Task: estimate the r2SCAN on r2SCAN+rVV10 geometries result for a surface O atom (bonded to 3 Al, and to Al of the adsorbate; 0.1 Å below the adsorbate-free surface's top heavy atom; one of 3 alike) beside intact adsorbed AlMe2Cl on bare (0001) surface of α-Al₂O₃ (surface concentration Γ = 0.73 nm⁻²).
Answer: Bader atomic charge q(O) in the electronic ground state -1.68 e and Q_Bader of O (final state, incl. core-hole charge) -0.97 e

Q: What does r2SCAN on HSE06 geometries give for an oxygen vacancy defect next to an oxygen vacancy defect in hexagonal La₂O₃ in P-3m1 (charge -2, spin 1, on the O site with 6 La at a mean 2.73 Å and the O site with 4 La at a mean 2.39 Å, about Cs symmetry, nucleus: La with 5 O at 2.35 to 2.88 Å, 3.81 Å from the atom with the most spin, mean of 2 alike) (remark: hardly checked against measurements for such a metal; the orbital term is left out, and may be large; the isotropic part lacks core polarization)?
A: The ¹³⁹La Fermi contact hyperfine coupling is 1.90 MHz and the b(¹³⁹La) (A∥ = a_iso + 2b) is 8.78 MHz.

Q: What does scalar-relativistic Hartree-Fock give for an isolated neutral Na–Sb atom pair (different orbitals for different spins, lowest state found) (remark: unlike r2SCAN's)?
A: The net number of unpaired electrons at 0.3 Å is 0.00 and the net number of unpaired electrons at 1.5 Å is 2.

Q: What does RPBE ΔSCF on r2SCAN+rVV10 geometries give for a surface Ru atom (bonded to 9 Ru, and to Se of the adsorbate; 1.2 Å below the adsorbate-free surface's top heavy atom) beside intact adsorbed H2Se on 0.25 ML O(hcp)/Ru(0001)-(2×2) (surface concentration Γ = 0.99 nm⁻²) (remark: its lab check passed, but had no case like this; at best metastable, as a reacted form is lower)?
A: The BE(Ru 3d5/2) relative to the Fermi edge with single-line experimental calibration is 279.66 eV and the Ru 3d5/2 BE shift from the substrate signal is -0.34 eV.

Q: What does ωB97M-V without VV10//ωB97X-D3(BJ) give for gaseous Hf(OEt) (name: ethoxohafnium) (remark: not checked against measurements)?
A: The average static electronic dipole polarizability is 18.1 Å3.

Task: estimate the optB88-vdW//rev-vdW-DF2 result for the IrCl(CO)₃ + AlI₃ → Ir(CO)₃ + AlClI₃ reaction with all species adsorbed on Al/Ir-terminated IrAl(110) (remark: this method puts whole depositions too far uphill; a bond is so stretched that an adsorbate may be little more than its pieces).
Answer: ΔE_rxn (species adsorbed separately) -0.81 eV

Task: estimate the r2SCAN+rVV10//rev-vdW-DF2 result for the RhHCl₂* + H* → RhCl₂* + H₂* step on the (110) surface of RhAl with mixed Al/Rh termination (remark: the same calculation in rev-vdW-DF2 missed its lab check).
Answer: activation energy relative to the separately adsorbed reactants 0.82 eV

Q: What does HSE06-D3(BJ)//r2SCAN+rVV10 give for the reaction Mo(CO)6 → Mo(CO)5* + CO on amorphous SiO₂ surface with an OH density of 4.1 nm⁻² (A = 1.45 nm² per cell) (remark: r2SCAN+rVV10 missed its lab check on barriers; one patch of a glass that a learned potential made; the slab has a lower form)?
A: The ETS − EIS, with the adsorbed state as initial state (IS) is 1.14 eV and the apparent barrier (transition state vs. separated reactants) is 0.25 eV.